{"compound": "(101) α-cristobalite SiO2 bearing 4.9 NH2 groups per nm²", "system": "etch step (*O)2SiF2 + HF(g) → (*O)SiF3 + *OH (HF breaking the Si-O back bond, with a neighbouring group of the surface as the proton's relay; once the site has reacted with 1 HF), 1.63 nm² surface cell", "method": "transition-state theory on HSE06-D3(BJ)//r2SCAN+rVV10 with a CCSD(T) cluster correction", "remark": "r2SCAN+rVV10 missed its lab check on barriers; the surface is metastable, as it has a lower form", "log10 of the reaction rate per free site in s⁻¹ from the gas phase at 1 Torr and 25 °C": -3.3, "log10 of the reaction rate per free site in s⁻¹ from the gas phase at 1 Torr and 250 °C": -1.1, "log10 of the reaction rate per free site in s⁻¹ from the gas phase at 1 Torr and 600 °C": 0.0, "log10 of the elementary-step rate constant in s⁻¹ from the adsorbed state at T = 25 °C": -1.5, "log10 of the elementary-step rate constant in s⁻¹ from the adsorbed state at T = 250 °C": 4.1, "log10 of the elementary-step rate constant in s⁻¹ from the adsorbed state at T = 600 °C": 7.1}